DFT results

SiF/Pt(111), 1.29 nm² of surface per periodic cell by rev-vdW-DF2 (remark: the surface itself rearranges; may be far too high, as forms that rebuild the surface were set aside) → average formation energy ΔE_form per adsorbed species at 7.8 adsorbates/nm², with gaseous HF, SiH4 and H2 as references -3.10 eV
CH3O adsorbed on N/Ti-terminated TiN(100), 1.07 nm² of surface per periodic cell by RPBE//rev-vdW-DF2 (remark: not checked against measurements; the surface itself rearranges; a forced packing, past saturation) → average formation energy ΔE_form per adsorbed species at 12.1 adsorbates/nm², with gaseous CH4, H2O and H2 as references 1.77 eV
adlayer of acac on Mo(111), 1.55 nm² cell, acac: acetylacetonate by RPBE//rev-vdW-DF2 (remark: not checked against measurements; a forced packing, past saturation) → average formation energy ΔE_form per adsorbed species at 4.5 adsorbates/nm², with gaseous CH4, H2O and H2 as references 6.61 eV
an adlayer of atomic F on Co/Si-terminated CoSi2(110), 1.21 nm² cell by r2SCAN+rVV10//rev-vdW-DF2 (remark: not checked against measurements; the surface itself rearranges) → average formation energy per adsorbed species at 9.9 per square nanometre, relative to F2 in the gas phase -4.03 eV, average formation energy per adsorbed species at 13.2 per square nanometre, relative to F2 in the gas phase -3.95 eV
C2H5/Co(0001), 0.85 nm² of surface per periodic cell by r2SCAN+rVV10//rev-vdW-DF2 (remark: not checked against measurements; its magnetic state may differ from rev-vdW-DF2's) → mean formation energy per adsorbate at 4.7 per nm², against CH4(g) and H2(g) 1.13 eV, mean formation energy per adsorbate at 5.9 per nm², against CH4(g) and H2(g) 1.23 eV, mean formation energy per adsorbate at 8.2 per nm², against CH4(g) and H2(g) 1.53 eV, mean formation energy per adsorbate at 9.4 per nm², against CH4(g) and H2(g) 1.78 eV
an adlayer of CH3O on Ir(211), 1.09 nm² cell by r2SCAN+rVV10//rev-vdW-DF2 (remark: the surface itself rearranges; a forced packing, past saturation) → average formation energy ΔE_form per adsorbed species at 13.7 adsorbates/nm², with gaseous CH4, H2O and H2 as references 1.91 eV
adlayer of acac on Ni-terminated δ-Ni2Si(100) (axes b < a < c), 1.05 nm² cell, acac: acetylacetonate by rev-vdW-DF2 (remark: not checked against measurements) → average formation energy ΔE_form per adsorbed species at 1.0 adsorbates/nm², with gaseous CH4, H2O and H2 as references 4.08 eV, average formation energy ΔE_form per adsorbed species at 1.9 adsorbates/nm², with gaseous CH4, H2O and H2 as references 3.98 eV, average formation energy ΔE_form per adsorbed species at 2.9 adsorbates/nm², with gaseous CH4, H2O and H2 as references 4.28 eV, average formation energy ΔE_form per adsorbed species at 3.8 adsorbates/nm², with gaseous CH4, H2O and H2 as references 4.55 eV
CH2CHCH2 adsorbed on Al/Ir-terminated IrAl(110), 1.02 nm² of surface per periodic cell by optB88-vdW//rev-vdW-DF2 (remark: not checked against measurements) → mean formation energy per adsorbate at 1.0 per nm², against CH4(g) and H2(g) 2.01 eV, mean formation energy per adsorbate at 2.0 per nm², against CH4(g) and H2(g) 1.97 eV, mean formation energy per adsorbate at 2.9 per nm², against CH4(g) and H2(g) 2.05 eV, mean formation energy per adsorbate at 3.9 per nm², against CH4(g) and H2(g) 2.08 eV, mean formation energy per adsorbate at 4.9 per nm², against CH4(g) and H2(g) 2.45 eV, mean formation energy per adsorbate at 7.8 per nm², against CH4(g) and H2(g) 3.31 eV
adsorbate layer of CHC on TaSi2(10-12) with Si termination, 1.53 nm² of surface per periodic cell by optB88-vdW//rev-vdW-DF2 (remark: not checked against measurements; the surface itself rearranges) → mean formation energy per adsorbate at 6.5 per nm², against CH4(g) and H2(g) 2.79 eV, mean formation energy per adsorbate at 9.2 per nm², against CH4(g) and H2(g) 3.02 eV, mean formation energy per adsorbate at 11.8 per nm², against CH4(g) and H2(g) 3.35 eV
CH3CH(CH2)CH3 adsorbed on Al/Rh-terminated RhAl(110), 1.01 nm² of surface per periodic cell by RPBE//rev-vdW-DF2 (remark: not checked against measurements; lies above a mixture of thinner and denser layers in rev-vdW-DF2) → mean formation energy per adsorbate at 2.0 per nm², against CH4(g) and H2(g) 3.64 eV
an adlayer of CN on Al-terminated Al3Ti(110), 1.4 nm² cell by rev-vdW-DF2 (remark: not checked against measurements; the surface itself rearranges; lies above a mixture of thinner and denser layers in rev-vdW-DF2) → average formation energy ΔE_form per adsorbed species at 5.7 adsorbates/nm², with gaseous CH4, NH3 and H2 as references 1.98 eV
C adlayer on γ-TiAl (110), Al termination, 1.37 nm² of surface per periodic cell by optB88-vdW//rev-vdW-DF2 (remark: not checked against measurements) → mean formation energy per adsorbate at 0.7 per nm², against CH4(g) and H2(g) 1.18 eV